DFT results

Task: estimate the linear response in r2SCAN result for La$_3$Pd$_7$Ge$_4$ (C2/m).
Answer: e-ph coupling parameter λ from the r²SCAN meta-GGA 0.52